formula; symmetry; functional; conduction-band effective mass [mₑ]
C2 Cs2 Mg1 O6; R-3m, No. 166; DFT-PBEsol; 0.80
Ga2B2P3Sb; R3m; DFT-r2SCAN; 0.22